DFT results

r²SCAN+rVV10 run on amorphous Si₃N₄ slab bearing 4.3 NH₂ and 4.3 NH per square nanometer of surface, band of the symmetric N-H stretch of weakly hydrogen-bonded NH2 bonded to Si (one mode per cell) at the reacting site before the step N-H* + SiMe3(NMe2) → N-SiMe3* + HNMe2, slab model with a cell area of 1.2 nm² (remark: not checked against measurements; one small patch, and a learned potential made the glass) finished: infrared intensity (per cell, field normal to the surface) = 3.2 km/mol
PBEsol run on α-cristobalite SiO₂(101) slab bearing 4.9 single silanols (≡Si-OH) per square nanometer of surface, band of the Si-O stretch of OH bonded to Si (mixed with the motion of the slab's own bonds; bend of OH bonded to Si; the higher in wavenumber of 2 such; 2 modes per cell) at the reacting site before the step O-MoCl4* + SiH4 → O-MoHCl3* + SiH3Cl (earlier: MoCl5 binds at O-H and loses Cl as HCl), slab model with a cell area of 1.6 nm² (remark: not checked against measurements) finished: infrared intensity (per cell, field normal to the surface) = 130 km/mol
PBEsol run on hydroxylated α-Al₂O₃(0001) slab bearing 15.3 bridging OH per square nanometer of surface, band of the rock of CH3 bonded to C (mixed with the C-C stretch of CH3 bonded to C; 2 modes per cell) at the reacting site after the step O-H* + Ru(EtCp)2 → O-Ru(EtCp)* + EtCpH, slab model with a cell area of 1.4 nm² (remark: not checked against measurements; the product may have lower forms; rough, from few k-points) finished: infrared intensity (per cell, summed over both in-plane directions) = 3.8 km/mol
rev-vdW-DF2 run on uncovered (0001) face of cobalt, band of the antisymmetric deformation of CH3 bonded to C (2 modes per cell) at the reacting site after the step EtSH → SEt* + H* (EtSH dissociates at a bond to H), slab model with a cell area of 0.8 nm² (remark: not checked against measurements; the product may have lower forms) finished: infrared intensity (per cell, field normal to the surface) = 2.9 km/mol
rev-vdW-DF2 run on hydrogen-terminated Si(001) 2×1 surface, band of the bend of SiH bonded to two Si and Sn (mixed with the bend of SiH bonded to three Si; the higher in wavenumber of 2 such; one mode per cell) at the reacting site before the step H* + H* → H2(g) (at neighbouring atoms of two dimers in one row (Si-H and Sn-H)), slab model with a cell area of 2.4 nm² (remark: not checked against measurements) finished: infrared intensity (per cell, field normal to the surface) = 0.0 km/mol
PBEsol run on hydroxylated monoclinic HfO2(-111), with 2.3 terminal OH and 2.3 bridging OH per nm², band of the bend of OH bonded to two Hf (the 4th highest in wavenumber of 5 such; one mode per cell) at the reacting site before the step O-H* + RuCp2 → O-Ru(C5H5)* + CpH, 1.3 nm² cell (remark: not checked against measurements) finished: infrared intensity (per cell, field normal to the surface) = 65 km/mol
PBEsol run on a-InGaZnO₄ surface at a coverage of 6.9 OH/nm², band of the symmetric C-H stretch of CH3 bonded to C (2 modes per cell) at the reacting site before the step O-H* + O-SiH2(NEt2)* → (O)2SiH2* + HNEt2 (earlier: SiH2(NEt2)2 binds at O-H and loses NEt2 as HNEt2), slab model with a cell area of 1.2 nm² (remark: not checked against measurements; one small patch, and a learned potential made the glass) finished: infrared intensity (per cell, field normal to the surface) = 10 km/mol
rev-vdW-DF2 run on uncovered (0001) face of ruthenium, band of the bend of CH bonded to two C and two Ru (mixed with the bend of CH bonded to two C and Ru; the higher in wavenumber of 2 such; one mode per cell) at the reacting site before the step C5H5* → C5H4* + H* (earlier: Cp is adsorbed alone), slab model with a cell area of 1.0 nm² (remark: not checked against measurements) finished: infrared intensity (per cell, field normal to the surface) = 0.3 km/mol
rev-vdW-DF2 run on uncovered (110) face of molybdenum, band of the up-and-down vibration of H bonded to three Mo (mixed with the in-plane vibration of H bonded to three Mo; 3 modes per cell) at the reacting site after the step SiH2* → SiH* + H* (earlier: SiH4 dissociates at its bond to H, then the fragment gives H to the face), slab model with a cell area of 1.1 nm² (remark: not checked against measurements; the product may have lower forms) finished: infrared intensity (per cell, field normal to the surface) = 0.2 km/mol